Calculated properties

compound	space group	system	functional	remark	result
Li2TeS3	P21/c	(001) surface, 3.8 Å film	LDA	-	E_vac − E_VBM 5.83 eV
Mo	Im-3m	Sr substituting for Mo, 1.85% Sr	r2SCAN	-	a 3.163 Å; average of the 8 shortest interatomic distances from the doping site 2.838 Å; volume change per atom 1.143 %
Ba2Fe2OSe2F2	I4/mmm, no. 139	(100) face, 4.1-Å-thick slab	HISS	doubtful: this k-mesh is coarse for a metal	E_vac − E_VBM 5.26 eV
ZrCuSn	Pnma, no. 62	(010) face, 6.5-Å-thick slab	PBEsol	-	surface energy per unit area 1.66 J m⁻²
TiW7	P-4m2, no. 115	Nb_{Ti} center, 1-in-4 replacement	r2SCAN	-	near-Fermi-level density of states (DOS, window half-width ≈ 0.4 eV) 0.588 states/eV per atom
YAlO3	Imma, no. 74	-	HSE06@PBE	-	theoretical Eg 6.24 eV
Ti2InN	-	(11-20) film, about 9 Å thick (on the ordered crystal's own axes), with Tl for the outermost In	PBEsol	-	mean nearest-neighbour distance 2.241 Å; thickness d from the bottommost to the topmost atom 8.274 Å; separation between a replacement atom and the closest atom in the rest of the thin film 3.121 Å
La2PtPd2	Immm, no. 71	(001) face, 4.0-Å-thick slab	HSE06	-	near-Fermi-level density of states (DOS, window half-width ≈ 0.2 eV) 0.700 states/eV per atom